First-principles data

| compound | symmetry | system | method | remark | electron affinity [eV] |
|---|---|---|---|---|---|
| GaInSSe2 | R3m | isolated sheet, layer count 2 | HSEsol | doubtful: the run may have ended in a false, metastable or unconverged electronic or spin state | 3.79 |
| Al4GaSb5 | I-4m2 | (100) surface plane, film 8.7 angstroms in thickness | DFT-PBEsol | - | 4.19 |
| CaOCl | C2/m | isolated sheet, layer count 3 | HSE06+D3 | - | 3.26 |
| GeTe | - | Se substituting for Te in a sheet, 6.25% Se | DFT (LDA) | - | 3.56 |
| TiTl2LiCl6 | R-3 | (10-10) surface plane, film 6.0 angstroms in thickness | hybrid DFT (HSE06) | - | 3.44 |
| SbSeCl | C2/m | sheet, 2 layers | rVV10 | - | 5.17 |
| ZnHgS2 | - | slab model of the (11-20) surface, ~8 Å thick, indexed on the ordered crystal's axes, outermost S replaced by Te | HSEsol | - | 3.70 |
| ZnHg2S3 | Cmc21 | (100) surface plane, film 18.1 angstroms in thickness | r²SCAN+D3(BJ) | - | 4.77 |
| AgBaSbSe3 | P21/m | (010) surface plane, film 6.3 angstroms in thickness | HLE17 | - | 4.57 |
| AlPSe3 | R3 | isolated sheet, layer count 2 | HSE06+D3(BJ) | doubtful | 3.57 |
| MgB2C2 | Pnnm | (001) surface plane, film 8.3 angstroms in thickness | r²SCAN+D3(BJ) | - | 3.61 |
| BaSrCl4 | R-3m | (11-20) surface, 5.0 Å film | DFT-PBEsol | - | 1.61 |
| GaIn2P2Sb | I-4m2 | (100) surface plane, film 10.5 angstroms in thickness | hybrid DFT (HSE06) | - | 3.91 |
| Hf2N2Se | Immm | (100) surface plane, film 7.1 angstroms in thickness | MS2 | - | 2.47 |
| CaSr2I6 | - | S_{I} center (next to 2 Ca and 1 Sr) in a sheet, 1 out of 18 | hybrid DFT (HSE06) | - | 5.09 |
| Co2TeO3Cl2 | - | isolated sheet | DFT-PBEsol | - | 5.90 |
| Rb2Cs3I5 | - | slab model of the (100) surface, approx. thickness: 8 Å, orientation: {211} (parent cubic basis), substitution: Tl for outermost Cs | DFT (r2SCAN) | - | 3.16 |
| Al3BNP3 | Cm | (010) surface plane, film 8.7 angstroms in thickness | DFT-PBEsol | - | 4.54 |
| BiBaLi | P4/nmm | (100) surface plane, film 10.0 angstroms in thickness | HISS | - | 2.24 |
| AuCsClF2 | C2/m | (010) surface plane, film 9.8 angstroms in thickness | HSEsol | - | 4.70 |
| ZnHg3Se4 | I-42m | (100) surface plane, film 15.0 angstroms in thickness | DFT (r2SCAN) | - | 5.63 |
| CdAs2 | P21/c | (001) surface, 8.2 Å film | hybrid DFT (HSE06) | doubtful: the cells may differ in a second way, such as a distortion that only some of them made, so their differences needn't come from the stated change | 3.82 |
| TiZrHfS6 | Cm | isolated sheet, layer count 2 | r²SCAN+rVV10 | - | 5.63 |
| Ga3BN2P2 | P3m1 | (11-20) surface plane, film 5.0 angstroms in thickness | DFT (r2SCAN) | - | 4.25 |
| MgSnAt4 | C2/m | sheet, 1 layer | r²SCAN+D3(BJ) | - | 3.29 |
| HgRbBr3 | C2/m | (001) surface plane, film 10.2 angstroms in thickness | WC | - | 3.84 |
| ZnSr2Sb2 | Cmc21 | (100) surface plane, film 4.6 angstroms in thickness | DFT-PBEsol | - | 1.74 |
| ThCs2H2S4 | P-1 | (110) surface plane, film 9.8 angstroms in thickness | DFT-PBEsol | - | 2.09 |
| ZrBa2Li2S5 | C2/m | (010) surface plane, film 6.0 angstroms in thickness | r²SCAN+rVV10 | - | 3.94 |
| Sr2SnO4 | Cmce | (110) surface, 13.0 Å film | hybrid DFT (HSE06) | - | 2.25 |
| BiMgCs | P4/nmm | (100) surface plane, film 5.0 angstroms in thickness | BLYP+D3(BJ) | - | 0.63 |
| V2Al2O7 | C2/c | (001) surface plane, film 9.7 angstroms in thickness | HISS | - | 4.54 |